DFT results

silicon-rich hydrogenated amorphous silicon nitride (SiN:H) with 13% H (modelled as Si52N56H16), reaction Si-N + HF → Si-F + H-N of one molecule with one Si-N bond, at one 1.78 Å bond picked for a low transition state, with the attacked Si bonded to 3 N and 1 Si, and the leaving N to 3 Si at angles of 103° and 113° to the bond
functional: r2SCAN+rVV10
remark: not checked against measurements; the glass is a bond-switching model
energy of the pre-reaction complex relative to the gas-phase molecule and the bare glass: -0.56 eV

SiO$_{2}$ in non-crystalline form, reaction Si-O + H2 → Si-H + H-O of one molecule with one Si-O bond, local geometry of one site selected for a low transition state: Si–O 1.62 Å, Si–O–Si 132°, 4 O nearest neighbours at the attacked Si, 2 Si at the leaving O
functional: r2SCAN+rVV10
remark: not checked against measurements; a learned potential made the glass
energy of the pre-reaction complex relative to the gas-phase molecule and the bare glass: -0.11 eV

OSG (SiCOH) with two methyl groups per three Si atoms (modeled as Si$_{27}$C$_{18}$O$_{45}$H$_{54}$), reaction Si-CH3 + H2 → Si-H + CH4 of one molecule with one Si-CH3 bond, attack at the Si of one SiO3C1 unit, 1.84 Å bond picked for low saddle-point energy, leaving C attached to 3 H and 1 Si at 110°, 111° and 112° to this bond
functional: r2SCAN+rVV10
remark: not checked against measurements; the glass is a bond-switching model
energy of the pre-reaction complex relative to the gas-phase molecule and the bare glass: -0.11 eV

Hf$_{2}$Si$_{2}$O$_{5}$N$_{2}$ in non-crystalline form, reaction Si-N + H2O → Si-OH + H-N of one molecule with one Si-N bond, single representative site, d(Si–N) = 1.69 Å, attacked Si coordination: 2 O + 2 N, leaving N coordination: 3 Si, ∠Si–N–Si = 120° and 151° to the breaking bond
functional: PBE0-D3(BJ) on r2SCAN+rVV10 geometries
remark: not checked against measurements; a learned potential made the glass; other bonds change too; the search is unsure in glasses with a metal
energy of the pre-reaction complex relative to the gas-phase molecule and the bare glass: -1.44 eV

Si$_{4}$O$_{5}$N$_{2}$ in non-crystalline form, reaction Si-N + NH3 → Si-NH2 + H-N of one molecule with one Si-N bond, single representative site, d(Si–N) = 1.71 Å, attacked Si coordination: 1 O + 3 N, leaving N coordination: 3 Si, ∠Si–N–Si = 113° and 119° to the breaking bond
functional: r2SCAN on r2SCAN+rVV10 geometries
remark: not checked against measurements; a learned potential made the glass; other bonds change too
energy of the pre-reaction complex relative to the gas-phase molecule and the bare glass: -0.27 eV

amorphous Si$_{44}$N$_{62}$H$_{26}$ (a model of SiN:H at 20 at.% H concentration), reaction Si-N + H2 → Si-H + H-N of one molecule with one Si-N bond, one bond chosen as representative, 1.71 Å long, coordination 4 N at the attacked Si and 3 Si at the leaving N, angles to the bond at that N 117° and 126°
functional: rev-vdW-DF2 on r2SCAN+rVV10 geometries
remark: not checked against measurements; the glass is a bond-switching model
energy of the pre-reaction complex relative to the gas-phase molecule and the bare glass: 0.13 eV

amorphous SiOCN with 11% H (modelled as Si40O40N18C10H14), reaction Si-O + H2 → Si-H + H-O of one molecule with one Si-O bond, at one 1.66 Å bond picked for a low product, with the attacked Si bonded to 2 O, 1 N and 1 C, and the leaving O to 2 Si at an angle of 172° to the bond
functional: r2SCAN on r2SCAN+rVV10 geometries
remark: not checked against measurements; the glass is a bond-switching model
energy of the pre-reaction complex relative to the gas-phase molecule and the bare glass: 0.14 eV

BPSG (Si$_{28}$B$_{6}$P$_{4}$O$_{75}$ model, Si:B:P = 14:3:2), reaction P-O + H2 → P-H + H-O of one molecule with one P-O bond, at one 1.58 Å bond of the attacked PO4 unit, selected for low transition-state energy, the leaving O bridging 1 P and 1 Si at an angle of 122°
functional: r2SCAN on r2SCAN+rVV10 geometries
remark: not checked against measurements; the glass is a bond-switching model
energy of the pre-reaction complex relative to the gas-phase molecule and the bare glass: 0.03 eV

amorphous SiO2 with one OH group to six Si (modelled as Si36O75H6), reaction Si-OH + HF → Si-F + H2O of one molecule with one Si-OH bond, at one 1.6 Å bond picked for a low product, with the attacked Si bonded to 4 O, and the leaving O to 1 H and 1 Si at an angle of 118° to the bond
functional: r2SCAN+rVV10
remark: not checked against measurements; the glass is a bond-switching model
energy of the pre-reaction complex relative to the gas-phase molecule and the bare glass: -0.34 eV

hydrogenated amorphous SiCN with 39 atomic percent hydrogen (simulated as Si$_{36}$N$_{22}$C$_{28}$H$_{54}$), reaction Si-CH3 + HBr → Si-Br + CH4 of one molecule with one Si-CH3 bond, attack at the Si of one SiN1C3 unit, 1.87 Å bond picked for low saddle-point energy, leaving C attached to 3 H and 1 Si at 111°, 111° and 112° to this bond
functional: PBE0-D3(BJ) on r2SCAN+rVV10 geometries
remark: not checked against measurements; the glass is a bond-switching model
energy of the pre-reaction complex relative to the gas-phase molecule and the bare glass: -0.30 eV

non-crystalline SiBCN with 8 atom % H (represented by Si$_{28}$B$_{24}$N$_{54}$C$_{8}$H$_{10}$), reaction B-N + H2O → B-OH + H-N of one molecule with one B-N bond, at one 1.44 Å bond picked for a low product, with the attacked B bonded to 2 N and 1 C, and the leaving N to 1 H and 2 B at angles of 104° and 114° to the bond
functional: PBE0-D3(BJ) on r2SCAN+rVV10 geometries
remark: not checked against measurements; the glass is a bond-switching model; this glass's gap and easiest reactions may be those of defects
energy of the pre-reaction complex relative to the gas-phase molecule and the bare glass: -0.15 eV

non-crystalline SiC hydrogenated to 42 at.% H (cell formula Si$_{40}$C$_{44}$H$_{60}$), reaction Si-Si + H2 → Si-H + H-Si of one molecule with one Si-Si bond, at one 2.29 Å bond picked for a low transition state, with the attacked Si bonded to 2 C and 2 Si, and the leaving Si to 1 H, 2 C and 1 Si at angles of 94°, 107° and 116° to the bond
functional: rev-vdW-DF2 on r2SCAN+rVV10 geometries
remark: not checked against measurements; the glass is a bond-switching model
energy of the pre-reaction complex relative to the gas-phase molecule and the bare glass: 0.15 eV